Relaxed structures from a DFT study of Cu on Al's site in GaAl3P4 (P-43m)

They can include metastable forms and reference structures, such as a clean host or a free molecule. Learned potentials proposed many of the starting structures, and made any amorphous part.

A periodic cell (Al17CuGa6P24, charge +2, net moment 2 μB), relaxed in HSE06:
48
Lattice="-5.4726 -5.4726 5.4726 -5.4726 5.4726 5.4726 -5.4726 0 -10.9453" pbc="T T T"
P -6.843 -1.359 -9.567
P -9.552 -1.343 -6.862
P -6.851 1.458 -6.828
P -9.601 4.124 -6.811
Al -8.168 -2.695 -5.519
Ga -10.916 -0.03 -5.471
Ga -5.403 0.043 -5.487
Al -8.249 2.79 -5.429
P -9.574 -4.02 -4.104
P -6.824 -1.347 -4.139
P -9.588 1.345 -4.095
Al -8.209 -0.029 -2.773
Cu -10.946 -2.739 -2.741
Al -13.69 -0.019 -2.701
Al -2.732 -0.016 -2.738
Al -10.947 2.745 -2.737
Al -5.5 2.725 -2.719
P -9.591 -1.459 -1.362
P -4.092 -1.379 -1.372
P -6.876 1.337 -1.37
P -12.304 1.352 -1.378
P -9.575 4.109 -1.379
Al -8.164 -2.784 0.029
Ga -10.978 -0.027 -0.001
Ga -5.478 -0.019 -0.016
Ga -0.061 0.039 0.004
Al -8.212 2.73 -0.004
P -9.572 -4.085 1.396
P -6.835 -1.369 1.369
P -12.338 -1.345 1.399
P -9.566 1.339 1.351
P -4.146 1.38 1.367
P -6.848 4.088 1.371
Al -5.448 -2.741 2.716
Al -8.214 -0.023 2.736
Al -2.724 0.053 2.682
Al -10.921 2.739 2.713
Al -13.689 0.045 2.783
Al -5.499 2.734 2.763
P -6.844 -4.08 4.081
P -9.591 -1.372 4.103
P -6.857 1.333 4.126
P -12.278 1.381 4.1
Al -8.254 -2.782 5.442
Ga -10.943 -0.014 5.485
Al -8.208 2.73 5.478
P -9.55 1.346 6.842
P -6.855 -1.452 6.854

A periodic cell (Al17CuGa6P24, charge +1, net moment 3 μB), relaxed in HSE06:
48
Lattice="-5.4726 -5.4726 5.4726 -5.4726 5.4726 5.4726 -5.4726 0 -10.9453" pbc="T T T"
P -9.57 -1.359 -6.843
P -6.828 1.383 -6.84
P -9.574 4.111 -6.817
Al -8.213 -2.709 -5.467
Ga -10.917 0 -5.464
Ga -5.434 0.006 -5.466
Al -8.202 2.762 -5.455
P -9.597 -4.081 -4.077
P -12.292 -1.387 -4.075
P -6.84 -1.362 -4.106
P -9.567 1.372 -4.098
P -12.317 4.095 -4.094
Al -8.204 0.002 -2.752
Cu -10.947 -2.74 -2.721
Al -13.68 0.002 -2.7
Al -2.734 -0.008 -2.727
Al -10.945 2.737 -2.726
Al -5.476 2.732 -2.715
P -9.594 -1.388 -1.378
P -4.098 -1.377 -1.363
P -12.322 1.375 -1.351
P -6.852 1.358 -1.357
P -9.572 4.094 -1.358
Al -8.204 -2.764 0.005
Ga -10.97 -0.001 0.008
Ga -5.474 -0.012 0.002
Ga -0.036 0.006 0.012
Al -8.206 2.728 0.014
P -9.572 -4.097 1.389
P -12.32 -1.355 1.394
P -6.846 -1.376 1.37
P -9.568 1.352 1.375
P -4.118 1.37 1.382
P -6.842 4.094 1.383
Al -5.466 -2.743 2.734
Al -8.207 -0.016 2.746
Al -2.729 0.011 2.715
Al -10.938 2.734 2.735
Al -13.689 0.012 2.779
Al -5.478 2.736 2.759
P -6.844 -4.096 4.106
P -9.569 -1.375 4.123
P -12.298 1.369 4.112
P -6.846 1.352 4.119
Al -8.211 -2.762 5.489
Ga -10.941 -0.011 5.49
Al -8.209 2.727 5.479
P -9.562 1.357 6.85

A periodic cell (Al17CuGa6P24, charge -2), relaxed in HSE06:
48
Lattice="-5.4726 -5.4726 5.4726 -5.4726 5.4726 5.4726 -5.4726 0 -10.9453" pbc="T T T"
P -6.84 -1.355 -9.57
Al -8.185 0.015 -8.149
P -6.808 1.399 -6.878
P -9.577 -1.382 -6.823
Ga -5.544 0.011 -5.497
Al -8.184 2.678 -5.503
Al -8.237 -2.795 -5.442
P -9.613 -4.074 -4.065
P -12.281 -1.405 -4.072
P -6.868 -1.383 -4.085
P -9.58 1.362 -4.098
P -4.107 1.36 -4.122
Cu -10.948 -2.741 -2.738
Al -5.496 -2.734 -2.726
Al -8.25 -0.027 -2.692
Al -2.739 0.016 -2.737
Al -10.946 2.729 -2.736
P -6.871 -4.106 -1.368
P -15.027 -1.384 -1.388
P -9.612 -1.407 -1.401
P -4.105 -1.366 -1.365
P -12.313 1.363 -1.376
P -6.838 1.381 -1.375
P -9.58 4.118 -1.373
Al -8.246 -2.689 -0.025
Ga -16.349 0.011 0.023
Ga -10.906 -0.03 -0.037
Ga -5.474 0.015 0.012
Al -8.222 2.743 -0.009
P -12.314 -1.381 1.349
P -6.839 -1.372 1.382
P -9.584 1.385 1.382
P -4.076 1.368 1.368
P -6.845 4.107 1.366
Al -10.946 -2.734 2.711
Al -13.708 0.014 2.676
Al -8.209 0.015 2.737
Al -5.454 2.737 2.726
Al -5.476 -2.735 2.763
P -6.843 -4.115 4.122
P -9.581 -1.371 4.092
P -6.838 1.387 4.094
Al -8.173 -2.688 5.497
Ga -10.948 0.014 5.461
Ga -5.513 -0.031 5.506
Al -8.2 2.744 5.483
P -9.584 1.381 6.849
Al -8.171 -0.028 8.166

A periodic cell (Al17CuGa6P24, charge -1, net moment 1 μB), relaxed in HSE06:
48
Lattice="-5.4726 -5.4726 5.4726 -5.4726 5.4726 5.4726 -5.4726 0 -10.9453" pbc="T T T"
P -6.836 -1.344 -9.569
Al -8.181 0.052 -8.185
P -9.549 -1.363 -6.846
P -6.848 1.46 -6.835
Ga -10.913 -5.425 -5.45
Al -8.183 -2.763 -5.496
Ga -5.504 0.047 -5.5
Al -8.24 2.716 -5.45
P -9.571 -4.018 -4.109
P -6.839 -1.367 -4.119
P -9.6 1.334 -4.083
P -4.104 1.368 -4.096
Al -13.654 -0.056 -2.761
Al -5.5 2.731 -2.75
Cu -10.949 -2.744 -2.742
Al -5.477 -2.737 -2.747
Al -8.246 -0.062 -2.717
Al -2.737 -0.001 -2.736
Al -10.947 2.735 -2.738
P -6.842 -4.099 -1.367
P -9.581 -1.467 -1.364
P -4.102 -1.377 -1.368
P -12.295 1.336 -1.394
P -6.867 1.354 -1.38
P -9.584 4.128 -1.381
Al -8.198 -2.729 0.019
Ga -10.927 -0.062 -0.03
Ga -5.479 0.002 0
Al -8.226 2.741 -0.016
P -12.343 -1.365 1.375
P -6.827 -1.371 1.391
P -9.583 1.36 1.356
P -4.108 1.373 1.365
P -6.847 4.095 1.365
Al -5.45 -2.737 2.749
Al -8.213 0.006 2.735
Al -13.71 0.051 2.706
Al -5.473 2.735 2.745
P -6.843 -4.102 4.097
P -9.597 -1.373 4.08
P -6.842 1.36 4.114
P -4.111 4.104 4.112
Al -8.224 -2.727 5.453
Ga -5.5 -0.063 5.5
Ga -10.943 0.003 5.468
Al -8.198 2.743 5.487
P -6.851 -1.46 6.839
P -9.561 1.359 6.85

A periodic cell (Al17CuGa6P24, charge +4), relaxed in HSE06 with forces of up to 0.10 eV/Å left:
48
Lattice="-5.4726 -5.4726 5.4726 -5.4726 5.4726 5.4726 -5.4726 0 -10.9453" pbc="T T T"
P -6.97 1.315 -6.878
P -9.634 4.109 -6.742
Al -8.158 -2.556 -5.456
Ga -10.813 0.042 -5.478
Ga -5.443 0.046 -5.499
Al -8.224 2.743 -5.433
P -10.208 -3.469 -4.397
P -11.731 -1.969 -4.326
P -6.798 -1.304 -4.07
P -9.556 1.367 -4.051
Al -2.79 -0.066 -2.799
Al -8.097 0.102 -2.718
Al -10.958 2.741 -2.745
Al -14.004 0.313 -2.397
Cu -10.971 -2.693 -2.19
P -4.106 -1.389 -1.374
P -9.473 -1.289 -1.417
P -6.781 1.432 -1.354
P -9.607 4.076 -1.355
P -12.311 1.418 -1.283
Al -8.186 -2.776 -0.018
Ga -10.921 0.015 0.016
Ga -5.478 -0.008 -0.03
Ga -0.192 -0.028 -0.004
Al -8.194 2.707 0.02
P -9.564 -4.089 1.339
P -12.244 -1.41 1.334
P -6.865 -1.349 1.322
P -9.529 1.334 1.381
P -4.156 1.353 1.39
P -6.844 4.078 1.372
Al -5.537 -2.754 2.655
Al -2.793 -0.029 2.667
Al -10.896 2.727 2.702
Al -10.857 -2.74 2.763
Al -8.17 -0.023 2.762
Al -5.51 2.727 2.76
Al -13.371 -0.313 3.022
P -6.904 -4.13 3.995
P -4.141 -1.412 4.038
P -12.259 1.382 4.097
P -9.506 -1.372 4.154
P -6.819 1.322 4.164
Al -8.211 2.723 5.441
Al -8.258 -2.878 5.455
Ga -10.937 -0.065 5.49
P -9.586 1.363 6.802
P -6.891 4.062 6.857

A periodic cell (Al17CuGa6P24, charge +4), relaxed in HSE06 with forces of up to 0.12 eV/Å left:
48
Lattice="-5.4726 -5.4726 5.4726 -5.4726 5.4726 5.4726 -5.4726 0 -10.9453" pbc="T T T"
P -6.835 -1.344 -9.554
Al -8.065 0.192 -8.292
P -9.584 4.057 -6.786
P -6.761 1.499 -6.7
Al -8.107 -2.542 -5.571
Ga -10.767 0.096 -5.583
Ga -5.45 0.027 -5.358
Al -8.215 2.772 -5.345
P -10.154 -3.492 -4.667
P -11.63 -2.013 -4.685
P -6.851 -1.359 -4.038
P -9.57 1.342 -4.04
P -4.119 1.361 -4.024
Al -2.781 -0.102 -2.788
Al -8.275 -0.078 -2.693
Al -10.952 2.745 -2.742
Al -5.491 2.691 -2.659
Cu -10.906 -2.762 -2.602
Al -13.971 0.287 -2.411
P -6.83 -4.054 -1.282
P -4.106 -1.389 -1.34
P -6.896 1.299 -1.341
P -12.276 1.379 -1.305
P -9.66 4.074 -1.283
P -9.703 -1.444 -1.204
Ga -0.168 -0.07 -0.124
Ga -5.473 -0.021 0.006
Al -8.225 2.672 0.028
Al -8.229 -2.776 0.114
Ga -10.971 0.011 0.138
P -6.855 -1.341 1.376
P -9.572 1.357 1.43
P -4.117 1.395 1.358
P -6.85 4.049 1.351
P -12.329 -1.358 1.462
Al -5.449 -2.694 2.664
Al -5.498 2.72 2.732
Al -8.204 -0.014 2.772
Al -10.93 2.72 2.774
Al -13.443 -0.262 3.139
P -6.87 -4.147 3.917
P -3.992 -1.253 3.94
P -9.574 -1.37 4.129
P -6.836 1.349 4.142
Al -8.281 -2.892 5.338
Ga -10.943 -0.048 5.517
Al -8.185 2.753 5.479
P -9.557 1.365 6.811

A periodic cell (Al17CuGa6P24, charge +3, net moment 1 μB), relaxed in HSE06 with forces of up to 0.14 eV/Å left:
48
Lattice="-5.4726 -5.4726 5.4726 -5.4726 5.4726 5.4726 -5.4726 0 -10.9453" pbc="T T T"
P -6.914 -1.375 -9.493
P -6.937 1.451 -6.825
Al -8.147 -2.523 -5.552
Ga -5.414 0.129 -5.549
Al -8.312 2.739 -5.439
P -6.698 -1.286 -4.187
P -9.659 1.355 -4.093
P -9.105 -3.577 -3.614
Al -8.151 0.04 -2.913
Cu -11.16 -2.843 -2.835
Al -2.76 0.004 -2.757
Al -5.407 -2.691 -2.735
Al -5.487 2.724 -2.699
Al -10.941 2.759 -2.713
P -9.058 -2.115 -2.105
P -4.085 -1.346 -1.35
P -6.908 1.335 -1.394
P -12.372 1.409 -1.371
P -9.591 4.121 -1.358
Al -8.102 -2.898 0.042
Ga -5.508 -0.01 -0.027
Al -8.203 2.758 -0.02
Ga -11.271 0.319 0.331
P -6.884 -1.366 1.331
P -9.585 -4.066 1.376
P -12.377 -1.398 1.402
P -9.524 1.373 1.379
P -4.183 1.364 1.359
P -6.855 4.105 1.377
Al -5.495 -2.717 2.711
Al -2.82 0.065 2.74
Al -5.541 2.698 2.737
Al -8.224 -0.049 2.762
Al -13.587 -0.044 2.907
P -6.891 -4.042 4.09
P -9.58 -1.407 4.115
P -4.177 -1.317 4.101
P -12.136 1.322 4.14
P -6.896 1.346 4.127
P -4.15 4.093 4.115
Ga -5.828 5.208 5.221
Al -8.275 -2.759 5.516
Ga -10.862 -0.048 5.546
Ga -5.552 -0.025 5.511
Al -8.248 2.714 5.491
P -6.942 -1.376 6.903
P -9.581 1.379 6.892
Al -8.275 0.008 8.244

A periodic cell (Al17CuGa6P24), relaxed in HSE06:
48
Lattice="-5.4726 -5.4726 5.4726 -5.4726 5.4726 5.4726 -5.4726 0 -10.9453" pbc="T T T"
P -6.835 -1.326 -9.549
Al -8.177 0.093 -8.198
P -9.524 -1.344 -6.847
P -6.873 1.536 -6.798
P -9.602 4.122 -6.805
Al -8.128 -2.731 -5.529
Ga -5.472 0.085 -5.494
Ga -10.941 -5.393 -5.434
Ga -10.953 -0.089 -5.434
Al -8.289 2.751 -5.396
P -9.547 -3.942 -4.127
P -6.812 -1.353 -4.125
P -9.612 1.311 -4.056
P -4.1 1.374 -4.068
Cu -10.94 -2.737 -2.725
Al -13.647 -0.082 -2.733
Al -8.239 -0.088 -2.722
Al -2.729 -0.014 -2.727
Al -10.943 2.748 -2.727
Al -5.519 2.729 -2.737
P -6.823 -4.094 -1.352
P -4.091 -1.381 -1.354
P -12.271 1.315 -1.395
P -6.881 1.335 -1.375
P -9.582 4.147 -1.373
P -9.555 -1.531 -1.327
Ga -10.934 -0.089 -0.016
Ga -5.48 -0.005 0.004
Al -8.224 2.74 -0.012
Al -8.151 -2.758 0.074
P -6.81 -1.365 1.414
P -12.366 -1.343 1.399
P -9.576 1.343 1.35
P -4.127 1.381 1.371
P -6.844 4.089 1.371
Al -8.215 -0.003 2.749
Al -13.715 0.091 2.74
Al -10.929 2.734 2.73
Al -5.427 -2.739 2.754
Al -5.488 2.733 2.769
P -6.838 -4.095 4.094
P -9.613 -1.375 4.084
P -6.842 1.337 4.143
Al -8.262 -2.756 5.425
Ga -10.933 0.002 5.487
Al -8.191 2.739 5.505
P -6.865 -1.529 6.831
P -9.534 1.34 6.872

A periodic cell (Al17CuGa6P24), relaxed in HSE06:
48
Lattice="-5.4726 -5.4726 5.4726 -5.4726 5.4726 5.4726 -5.4726 0 -10.9453" pbc="T T T"
P -6.838 -1.34 -9.55
P -6.883 1.458 -6.853
P -9.551 -1.372 -6.834
P -9.609 4.12 -6.799
Al -8.164 -2.738 -5.481
Ga -5.468 0.066 -5.504
Ga -10.944 -5.404 -5.421
Ga -10.942 -0.065 -5.427
Al -8.25 2.74 -5.442
P -9.53 -4.017 -4.065
P -12.342 -1.444 -4.058
P -6.807 -1.354 -4.125
P -9.593 1.346 -4.075
Cu -10.946 -2.757 -2.73
Al -13.685 -0.033 -2.71
Al -8.204 -0.034 -2.746
Al -2.734 -0.002 -2.724
Al -10.946 2.743 -2.726
Al -5.488 2.73 -2.728
P -9.55 -1.449 -1.395
P -4.089 -1.381 -1.358
P -12.296 1.346 -1.376
P -6.859 1.355 -1.368
P -9.578 4.13 -1.375
Al -8.185 -2.747 0.02
Ga -10.945 -0.067 -0.029
Ga -5.481 -0.009 0.003
Al -8.222 2.738 -0.006
P -9.57 -4.097 1.384
P -12.334 -1.371 1.385
P -6.834 -1.374 1.386
P -9.577 1.34 1.352
P -4.13 1.374 1.37
P -6.852 4.092 1.38
Al -5.455 -2.739 2.748
Al -8.209 -0.004 2.746
Al -2.744 0.041 2.742
Al -10.928 2.733 2.73
Al -13.67 0.038 2.752
Al -5.488 2.733 2.766
P -6.845 -4.093 4.112
P -9.584 -1.375 4.106
P -6.841 1.34 4.141
P -12.287 1.375 4.123
Al -8.232 -2.744 5.475
Ga -10.935 -0.008 5.49
Al -8.194 2.738 5.501
P -9.559 1.357 6.863

A periodic cell (Al17CuGa6P24, charge +2, net moment 2 μB), relaxed in DD-RSH-CAM with forces of up to 0.12 eV/Å left:
48
Lattice="-5.4726 -5.4726 5.4726 -5.4726 5.4726 5.4726 -5.4726 0 -10.9453" pbc="T T T"
P -9.55 -1.357 -6.853
P -6.881 1.427 -6.812
Al -8.156 -2.697 -5.516
Ga -10.913 -0.02 -5.477
Ga -5.399 0.036 -5.484
Al -8.256 2.793 -5.434
P -9.539 -4.057 -4.127
P -6.823 -1.354 -4.125
P -9.594 1.356 -4.088
Al -8.208 -0.019 -2.78
Cu -10.943 -2.738 -2.748
Al -13.7 -0.007 -2.696
Al -2.731 -0.017 -2.734
Al -5.493 2.722 -2.725
Al -10.947 2.759 -2.733
P -6.817 -4.091 -1.362
P -4.092 -1.38 -1.372
P -6.871 1.339 -1.377
P -12.302 1.359 -1.387
P -9.561 4.112 -1.38
P -9.575 -1.42 -1.34
Al -8.173 -2.78 0.03
Ga -10.981 -0.011 0.011
Ga -5.483 -0.022 -0.013
Ga -0.057 0.03 -0.002
Al -8.205 2.729 -0.008
P -9.565 -4.091 1.397
P -12.337 -1.361 1.393
P -6.844 -1.372 1.375
P -1.376 -1.361 1.376
P -9.558 1.353 1.357
P -4.134 1.375 1.36
P -6.85 4.088 1.372
Al -5.456 -2.736 2.719
Al -8.214 -0.018 2.737
Al -2.735 0.04 2.679
Al -10.921 2.73 2.727
Al -5.498 2.724 2.749
Al -13.671 0.036 2.777
P -6.845 -4.083 4.081
P -9.583 -1.379 4.096
P -6.864 1.345 4.124
P -4.133 4.112 4.119
Al -8.249 -2.783 5.438
Ga -10.937 -0.016 5.483
Al -8.216 2.731 5.482
P -6.89 -1.415 6.841
P -9.559 1.354 6.85

A periodic cell (Al17CuGa6P24, charge +1, net moment 3 μB), relaxed in DD-RSH-CAM:
48
Lattice="-5.4726 -5.4726 5.4726 -5.4726 5.4726 5.4726 -5.4726 0 -10.9453" pbc="T T T"
P -9.565 -1.371 -6.843
P -6.855 1.362 -6.82
P -9.583 4.107 -6.829
Al -8.202 -2.707 -5.464
Ga -10.913 0.005 -5.473
Ga -5.432 -0.003 -5.464
Al -8.215 2.765 -5.459
P -9.57 -4.099 -4.093
P -12.318 -1.363 -4.098
P -6.835 -1.367 -4.092
P -9.57 1.38 -4.094
Al -8.205 0.006 -2.757
Cu -10.948 -2.736 -2.721
Al -13.683 0.005 -2.696
Al -2.737 -0.007 -2.726
Al -10.945 2.743 -2.724
Al -5.471 2.735 -2.714
P -6.836 -4.102 -1.357
P -9.57 -1.363 -1.355
P -4.098 -1.379 -1.366
P -12.322 1.381 -1.355
P -6.851 1.359 -1.368
P -9.561 4.09 -1.361
Al -8.207 -2.764 0.012
Ga -10.973 0.006 0.018
Ga -5.475 -0.01 0.003
Ga -0.037 0.002 0.012
Al -8.196 2.728 0.011
P -9.574 -4.097 1.391
P -12.323 -1.37 1.392
P -6.853 -1.375 1.373
P -9.56 1.363 1.377
P -4.106 1.369 1.379
P -6.844 4.097 1.388
Al -5.471 -2.738 2.734
Al -8.206 -0.01 2.747
Al -2.733 0.003 2.716
Al -10.937 2.726 2.745
Al -5.479 2.729 2.748
Al -13.68 0.005 2.776
P -6.842 -4.098 4.1
P -9.56 -1.377 4.117
P -6.851 1.364 4.117
Al -8.207 -2.765 5.48
Ga -10.939 -0.012 5.486
Al -8.218 2.725 5.483
P -9.567 1.358 6.86
P -6.852 4.089 6.853

A periodic cell (Al17CuGa6P24, charge -2), relaxed in DD-RSH-CAM:
48
Lattice="-5.4726 -5.4726 5.4726 -5.4726 5.4726 5.4726 -5.4726 0 -10.9453" pbc="T T T"
P -6.843 -1.368 -9.569
Al -8.188 0.009 -8.156
P -6.827 1.378 -6.865
P -9.576 -1.386 -6.833
Ga -5.531 0.009 -5.493
Al -8.184 2.682 -5.504
Al -8.236 -2.789 -5.441
P -9.593 -4.094 -4.081
P -12.305 -1.388 -4.089
P -6.859 -1.385 -4.086
P -9.573 1.373 -4.096
P -4.102 1.366 -4.107
Cu -10.947 -2.74 -2.738
Al -5.49 -2.734 -2.729
Al -8.242 -0.025 -2.7
Al -2.738 0.01 -2.736
Al -10.948 2.724 -2.736
P -6.865 -4.101 -1.374
P -9.586 -1.388 -1.386
P -4.107 -1.367 -1.367
P -12.32 1.371 -1.374
P -6.842 1.382 -1.379
P -9.579 4.104 -1.376
Al -8.241 -2.695 -0.022
Ga -16.362 0.009 0.019
Ga -10.915 -0.03 -0.034
Ga -5.477 0.014 0.014
Al -8.217 2.745 -0.007
P -12.32 -1.385 1.36
P -6.85 -1.372 1.386
P -9.585 1.387 1.375
P -4.085 1.371 1.377
P -6.841 4.106 1.368
Al -10.945 -2.731 2.718
Al -13.707 0.01 2.684
Al -8.212 0.023 2.737
Al -5.459 2.74 2.73
Al -5.476 -2.732 2.754
P -6.847 -4.106 4.109
P -9.571 -1.374 4.088
P -6.836 1.387 4.096
Al -8.18 -2.696 5.496
Ga -10.944 0.014 5.457
Ga -5.504 -0.027 5.505
Al -8.204 2.744 5.48
P -9.579 1.381 6.852
Al -8.177 -0.025 8.171
P -9.559 -1.384 9.559

A periodic cell (Al17CuGa6P24, charge -1, net moment 1 μB), relaxed in DD-RSH-CAM:
48
Lattice="-5.4726 -5.4726 5.4726 -5.4726 5.4726 5.4726 -5.4726 0 -10.9453" pbc="T T T"
P -6.841 -1.353 -9.567
Al -8.203 0.023 -8.183
P -9.563 -1.379 -6.843
P -6.871 1.405 -6.829
Ga -10.914 -5.45 -5.464
Al -8.186 -2.764 -5.491
Ga -5.508 0.025 -5.486
Al -8.235 2.707 -5.455
P -9.552 -4.068 -4.121
P -6.845 -1.379 -4.104
P -9.595 1.343 -4.08
P -4.099 1.366 -4.098
Al -5.489 2.732 -2.752
Cu -10.949 -2.74 -2.739
Al -5.479 -2.738 -2.737
Al -8.223 -0.033 -2.712
Al -2.738 -0.002 -2.737
Al -10.948 2.736 -2.737
P -6.849 -4.1 -1.367
P -9.551 -1.415 -1.353
P -4.1 -1.377 -1.37
P -12.301 1.344 -1.393
P -6.851 1.372 -1.373
P -9.581 4.12 -1.38
Al -8.198 -2.725 0.02
Ga -10.923 -0.04 -0.017
Ga -5.477 0.001 0.002
Al -8.223 2.743 -0.011
P -12.334 -1.377 1.369
P -6.831 -1.37 1.394
P -9.579 1.375 1.368
P -4.102 1.372 1.367
P -6.85 4.095 1.368
Al -5.461 -2.741 2.748
Al -13.694 0.025 2.708
Al -8.213 0.011 2.734
Al -5.472 2.735 2.736
P -6.849 -4.106 4.098
P -9.592 -1.37 4.077
P -6.848 1.375 4.102
P -4.102 4.092 4.101
Al -8.227 -2.725 5.451
Ga -10.946 0.001 5.467
Ga -5.5 -0.037 5.485
Al -8.201 2.744 5.483
P -6.872 -1.413 6.821
P -9.57 1.37 6.844
Al -8.198 -0.033 8.183

A periodic cell (Al17CuGa6P24, charge +4), relaxed in DD-RSH-CAM with forces of up to 0.20 eV/Å left:
48
Lattice="-5.4726 -5.4726 5.4726 -5.4726 5.4726 5.4726 -5.4726 0 -10.9453" pbc="T T T"
P -7.011 1.306 -6.86
P -9.63 4.103 -6.749
Al -8.153 -2.548 -5.46
Ga -10.816 0.046 -5.47
Ga -5.443 0.053 -5.504
Al -8.239 2.738 -5.425
P -10.196 -3.46 -4.414
P -11.732 -1.984 -4.324
P -6.795 -1.301 -4.07
P -9.565 1.374 -4.036
Al -2.792 -0.069 -2.8
Al -8.093 0.107 -2.724
Al -10.965 2.745 -2.738
Al -14.002 0.309 -2.401
Cu -10.973 -2.699 -2.148
P -4.107 -1.393 -1.38
P -9.434 -1.281 -1.406
P -6.784 1.442 -1.361
P -9.605 4.078 -1.36
P -12.316 1.419 -1.284
Al -8.177 -2.775 -0.016
Ga -10.917 0.009 0.009
Ga -5.482 -0.008 -0.035
Ga -0.188 -0.035 -0.003
Al -8.197 2.709 0.018
P -9.558 -4.081 1.342
P -12.246 -1.418 1.33
P -6.862 -1.351 1.329
P -9.524 1.333 1.382
P -4.156 1.354 1.387
P -6.849 4.075 1.374
Al -5.535 -2.757 2.657
Al -2.8 -0.032 2.663
Al -10.896 2.724 2.695
Al -10.854 -2.735 2.762
Al -8.165 -0.021 2.763
Al -5.508 2.727 2.756
Al -13.374 -0.31 3.011
P -6.906 -4.13 3.991
P -4.143 -1.412 4.037
P -12.262 1.384 4.088
P -9.497 -1.373 4.152
P -6.82 1.328 4.161
Al -8.211 2.724 5.437
Al -8.256 -2.882 5.455
Ga -10.938 -0.066 5.487
P -9.582 1.367 6.801
P -6.897 4.057 6.86

A periodic cell (Al17CuGa6P24, charge +4), relaxed in DD-RSH-CAM with forces of up to 0.16 eV/Å left:
48
Lattice="-5.4726 -5.4726 5.4726 -5.4726 5.4726 5.4726 -5.4726 0 -10.9453" pbc="T T T"
P -9.596 4.076 -6.777
P -6.946 1.317 -6.727
Al -8.131 -2.548 -5.509
Ga -10.792 0.069 -5.528
Ga -5.451 0.016 -5.419
Al -8.228 2.756 -5.378
P -10.201 -3.46 -4.598
P -11.694 -1.986 -4.501
P -4.106 1.367 -4.079
P -6.825 -1.35 -4.035
P -9.567 1.36 -4.034
Al -2.789 -0.093 -2.804
Al -8.166 0.03 -2.708
Al -10.958 2.743 -2.742
Cu -10.975 -2.69 -2.37
Al -13.984 0.294 -2.417
P -4.104 -1.395 -1.359
P -6.823 1.385 -1.355
P -6.815 -4.08 -1.333
P -12.303 1.407 -1.3
P -9.631 4.069 -1.326
P -9.491 -1.276 -1.237
Ga -0.18 -0.051 -0.081
Ga -5.467 -0.008 -0.017
Al -8.205 2.69 0.016
Al -8.201 -2.792 0.055
Ga -10.951 0.034 0.084
P -6.856 -1.342 1.347
P -12.284 -1.386 1.395
P -1.389 -1.386 1.383
P -9.542 1.364 1.417
P -4.129 1.381 1.375
P -6.849 4.054 1.362
Al -5.503 -2.734 2.655
Al -2.701 0.062 2.651
Al -5.5 2.722 2.744
Al -10.897 -2.751 2.784
Al -8.181 -0.013 2.76
Al -10.914 2.718 2.754
Al -13.411 -0.29 3.071
P -6.902 -4.144 3.936
P -4.079 -1.351 3.983
P -9.527 -1.366 4.132
P -6.826 1.339 4.147
Al -8.262 -2.886 5.387
Ga -10.938 -0.065 5.504
Al -8.194 2.738 5.455
P -9.567 1.369 6.802

A periodic cell (Al17CuGa6P24, charge +3, net moment 1 μB), relaxed in DD-RSH-CAM with forces of up to 0.13 eV/Å left:
48
Lattice="-5.4726 -5.4726 5.4726 -5.4726 5.4726 5.4726 -5.4726 0 -10.9453" pbc="T T T"
P -6.915 -1.374 -9.486
P -6.959 1.436 -6.811
Al -8.143 -2.526 -5.554
Ga -5.412 0.131 -5.549
Al -8.317 2.738 -5.435
P -6.694 -1.291 -4.185
P -9.659 1.357 -4.087
P -9.095 -3.59 -3.626
Al -8.152 0.036 -2.915
Cu -11.179 -2.86 -2.848
Al -2.756 0.004 -2.752
Al -5.486 2.721 -2.701
Al -10.94 2.761 -2.711
P -9.042 -2.124 -2.115
P -4.081 -1.348 -1.351
P -6.912 1.337 -1.4
P -12.37 1.41 -1.375
P -9.586 4.119 -1.36
Al -8.105 -2.897 0.042
Ga -5.51 -0.009 -0.028
Al -8.201 2.759 -0.019
Ga -11.263 0.307 0.322
P -6.888 -1.367 1.333
P -9.579 -4.065 1.38
P -12.377 -1.406 1.402
P -9.519 1.372 1.377
P -4.183 1.367 1.362
P -6.856 4.105 1.38
Al -5.497 -2.715 2.713
Al -2.826 0.062 2.743
Al -5.538 2.702 2.74
Al -10.874 2.78 2.735
Al -8.224 -0.048 2.762
Al -13.583 -0.048 2.903
P -6.894 -4.034 4.091
P -9.581 -1.407 4.109
P -4.178 -1.322 4.102
P -12.134 1.325 4.135
P -6.899 1.351 4.123
P -4.148 4.098 4.119
Ga -5.817 5.226 5.238
Al -8.281 -2.756 5.514
Ga -5.555 -0.022 5.511
Al -8.244 2.718 5.494
Ga -10.858 -0.044 5.55
P -6.964 -1.361 6.892
P -9.578 1.388 6.897
Al -8.277 0.014 8.247

A periodic cell (Al17CuGa6P24), relaxed in DD-RSH-CAM:
48
Lattice="-5.4726 -5.4726 5.4726 -5.4726 5.4726 5.4726 -5.4726 0 -10.9453" pbc="T T T"
P -6.827 -1.322 -9.543
Al -8.185 0.093 -8.204
P -9.515 -1.349 -6.849
P -6.886 1.516 -6.791
P -9.608 4.113 -6.801
Al -8.127 -2.735 -5.528
Ga -5.465 0.084 -5.486
Ga -10.946 -5.386 -5.443
Ga -10.951 -0.087 -5.44
Al -8.287 2.747 -5.397
P -9.529 -3.961 -4.13
P -6.813 -1.358 -4.126
P -9.612 1.316 -4.055
Cu -10.943 -2.739 -2.727
Al -13.66 -0.082 -2.729
Al -8.235 -0.085 -2.727
Al -2.736 -0.021 -2.725
Al -10.944 2.745 -2.724
Al -5.522 2.729 -2.734
P -12.278 1.314 -1.4
P -6.887 1.338 -1.377
P -9.583 4.151 -1.384
P -6.812 -4.084 -1.343
P -9.541 -1.514 -1.32
P -4.092 -1.39 -1.349
Ga -10.936 -0.084 -0.011
Ga -5.485 -0.007 0.004
Al -8.228 2.745 -0.018
Al -8.152 -2.756 0.074
P -9.566 -4.091 1.414
P -6.81 -1.377 1.417
P -12.369 -1.349 1.402
P -9.568 1.347 1.352
P -4.129 1.386 1.366
P -6.852 4.083 1.374
Al -8.207 -0.003 2.746
Al -13.697 0.095 2.749
Al -10.926 2.735 2.727
Al -5.422 -2.739 2.757
Al -5.491 2.731 2.765
P -6.85 -4.089 4.08
P -9.604 -1.377 4.076
P -6.847 1.346 4.144
Al -8.264 -2.755 5.421
Ga -10.931 -0.008 5.488
Al -8.188 2.745 5.514
P -6.883 -1.511 6.821
P -9.535 1.343 6.87
